{"formula": "tetragonal Zr8AlGe7O32", "sg": "#82", "xc": "HSE06", "V/N [Å^3/atom]": 10.4}
{"formula": "Hf2La2O7 pyrochlore", "xc": "PBE0", "V/N [Å^3/atom]": 14.2}
{"formula": "tetragonal TiAlN2", "sg": "#123", "xc": "r2SCAN", "V/N [Å^3/atom]": 9.0}
{"formula": "monoclinic Mo2SeS3", "sg": "#11", "xc": "r²SCAN+rVV10", "V/N [Å^3/atom]": 18.8}
{"formula": "hexagonal Al31AgV64C32", "sg": "#187", "xc": "r2SCAN", "V/N [Å^3/atom]": 11.8}
{"formula": "Mg3TiO2(BO3)2", "sg": "P21/m", "xc": "r2SCAN", "V/N [Å^3/atom]": 9.8}
{"formula": "Ag16TiGe7O24", "sg": "P1", "xc": "HSE06", "V/N [Å^3/atom]": 14.8}
{"formula": "MgNi3C", "sg": "Pm-3m", "xc": "r2SCAN", "V/N [Å^3/atom]": 10.8}